Simulation summary

crystal & space group & method & remark & electronic DOS in a window of about ±0.2 eV centered on the Fermi energy [states/eV per atom] \\
\hline
Y3NbRu4 & P4/mmm & TM & doubtful & 0.432 \\
Pt2PdSi & Fmmm, no. 69 & GGA-PBEsol & - & 0.247 \\